{"compound": "IrH(PF₃)₃(ads) → Ir(PF₃)₃(ads) + H(ads) on the Ir(111) surface", "method": "rev-vdW-DF2", "remark": "this method missed its lab check", "activation barrier from the adsorbed reactant [eV]": 0.03}
{"compound": "reaction Mo((CH3)3CN)2(N(CH3)2)(NH3)* → Mo((CH3)3CN)2(N(CH3)2)(NH2)* + H* on Mo/N-terminated β-Mo2N(001)", "method": "optB88-vdW//rev-vdW-DF2", "remark": "the same calculation in rev-vdW-DF2 missed its lab check; the program warned about an electronic state; only an estimate, as no saddle converged", "activation barrier from the adsorbed reactant [eV]": 0.57}
{"compound": "the reaction CH3C(O)CHC(CH2)O* → CH3CCHC(CH2)O* + O* on Al/Co-terminated CoAl(110)", "method": "optB88-vdW//rev-vdW-DF2", "remark": "the same calculation in rev-vdW-DF2 missed its lab check; the program warned about an electronic state", "activation barrier from the adsorbed reactant [eV]": 0.71}
{"compound": "CH₃C(CH)C(CH₃)CHO(ads) → CH₃C(C)C(CH₃)CHO(ads) + H(ads) on the Ru(101̄5) surface", "method": "optB88-vdW//rev-vdW-DF2", "remark": "the same calculation in rev-vdW-DF2 missed its lab check", "activation barrier from the adsorbed reactant [eV]": 0.23}
{"compound": "H₂* dissociation to 2 H* on Rh(111)", "method": "optB88-vdW//rev-vdW-DF2", "remark": "the same calculation in rev-vdW-DF2 missed its lab check; it probably has a faster way to split", "activation barrier from the adsorbed reactant [eV]": 0.04, "energy of the transition state relative to the gas-phase reactant [eV]": -0.35}
{"compound": "reaction SiBr* → Br* + Si* on Si-terminated C49-TiSi2(021) (axes a < c < b)", "method": "RPBE//rev-vdW-DF2", "activation barrier from the adsorbed reactant [eV]": 0.61}
{"compound": "the reaction CO2* → CO* + O* on Ni(111)", "method": "optB88-vdW//rev-vdW-DF2", "remark": "the same calculation in rev-vdW-DF2 missed its lab check", "activation barrier from the adsorbed reactant [eV]": 0.55, "energy of the transition state relative to the gas-phase reactant [eV]": 0.34}
{"compound": "reaction CpH* → (Cp)* + H* on Ru/Si-terminated CsCl-type RuSi(110)", "method": "r2SCAN+rVV10//rev-vdW-DF2", "remark": "the same calculation in rev-vdW-DF2 missed its lab check", "activation barrier from the adsorbed reactant [eV]": 1.10, "energy of the transition state relative to the gas-phase reactant [eV]": -0.42}
{"compound": "N(CH₃)₂ ligand loss from Al(N(CH₃)₂)F* to give AlF* and N(CH₃)₂* on the Al-terminated (110) surface of Al₃Ta", "method": "optB88-vdW//rev-vdW-DF2", "remark": "the same calculation in rev-vdW-DF2 missed its lab check", "activation barrier from the adsorbed reactant [eV]": 1.12}
{"compound": "Cl loss from SiCl₂N(C(CH₃)(NCH₃))(CH₃)* to give SiClN(C(CH₃)(NCH₃))(CH₃)* + Cl* on the Ni-terminated (100) facet of δ-Ni₂Si (axis order b < a < c)", "method": "r2SCAN+rVV10//rev-vdW-DF2", "remark": "the same calculation in rev-vdW-DF2 missed its lab check", "activation barrier from the adsorbed reactant [eV]": 0.15}
{"compound": "CH₃Cl* → CH₃* + Cl* on Al/Ir-terminated IrAl(110)", "method": "rev-vdW-DF2", "remark": "this method missed its lab check", "activation barrier from the adsorbed reactant [eV]": 0.94, "energy of the transition state relative to the gas-phase reactant [eV]": 0.51}
{"compound": "CH₂C(O)CH₂O(ads) → CH₂C(CH₂)O(ads) + O(ads) on the Cu(111) surface", "method": "optB88-vdW//rev-vdW-DF2", "remark": "the same calculation in rev-vdW-DF2 missed its lab check", "activation barrier from the adsorbed reactant [eV]": 1.01}